* Ba2Mg17 (R-3m, No. 166), neutral vacant Mg site (12-fold site), Ba-rich limit, 38-atom supercell: vdW-DF-cx (remark: doubtful: it includes the strain energy of another functional's geometry) ΔE_f 1.04 eV
* magnesium hexafluorostannate (MgSnF6) (R-3, No. 148), (11-20) surface, 10.6-Å-thick slab: r2SCAN+SOC (remark: doubtful: it includes the strain energy of another functional's geometry) specific surface energy 0.76 J m⁻²
* PdGeS3 (Cmc21, No. 36), ultrathin sheet, 2-layer stack: PBEsol+DMFT highest long-lived on-site d-electron moment in the paramagnetic (PM) phase 0.024 μB, largest instantaneous d-shell magnetic moment 0.838 μB
* alpha-vanadium(V) oxide, Cu incorporated on the vanadium sublattice, 1 of 8 replaced: DFT (r2SCAN) total magnetic moment per cell 2 μB, max. atomic spin moment m_s 1.370 μB